First-principles data

When Sr4CaAg (P4/mmm) is calculated with DFT (r2SCAN), the ⟨q$_{Bader}$⟩(Sr) is 0.68 e, the ⟨q$_{Bader}$⟩(Ca) is -0.92 e and the ⟨q$_{Bader}$⟩(Ag) is -1.79 e.
When Sc2RhGa3 (P63/mmc) is calculated with DFT (r2SCAN), the 3d orbital population per Sc atom (occupied states) is 1.8, the centre of gravity of the occupied Sc 3d states with respect to the Fermi energy is -2.02 eV, the 4d orbital population per Rh atom (occupied states) is 8.3, the centre of gravity of the occupied Rh 4d states with respect to the Fermi energy is -3.04 eV, the 4s orbital population per Ga atom (occupied states) is 1.0 and the centre of gravity of the occupied Ga 4s states with respect to the Fermi energy is -7.30 eV.
We ran r2SCAN+U on triclinic MgCrV(PO$_4$)$_2$(OH)$_2$ (#2) and found that its maximum sphere-projected spin moment is 2.45 μ_B.
We ran DFT (r2SCAN) on hexagonal Hf$_3$Ni$_2$RhGa$_3$ (#189) and found that its formation energy per atom is -0.7 eV atom⁻¹.
We ran DFT (r2SCAN) on orthorhombic Y$_2$NiS (#63) and found that its unscreened intraband plasma energy is 3.06 eV, its lowest principal unscreened plasma frequency is 1.46 eV, its energy of the lowest plasmon mode is 12.94 eV, its LSPR quality factor −ε′/ε″ (λ = 633 nm) is 0.46, its solar-weighted absorptance of an optically thick sample is 44 % and its luminous transmittance T$_{lum}$ for a 10 nm thin film is 41 %.
When ZrPd5Zn4 (P4/mmm) is calculated with DFT (r2SCAN), the Zr-4d N(E$_F$) per eV per Zr atom is 0.97, the Pd-4d N(E$_F$) per eV per Pd atom is 0.20 and the Zn-3d N(E$_F$) per eV per Zn atom is 0.006.
When hexagonal Nb$_4$AuC$_2$O (#187) is calculated with DFT (r2SCAN), the formation energy per atom is -0.9 eV atom⁻¹.
We ran DFT (r2SCAN) on tetragonal La$_2$ScPd$_4$Si$_3$ (#115) and found that its second-order elastic constant C$_{11}$ is 157 GPa, its second-order elastic constant C$_{12}$ is 86.1 GPa, its second-order elastic constant C$_{13}$ is 103 GPa, its second-order elastic constant C$_{33}$ is 136 GPa, its second-order elastic constant C$_{44}$ is 43.7 GPa and its second-order elastic constant C$_{66}$ is 34.7 GPa.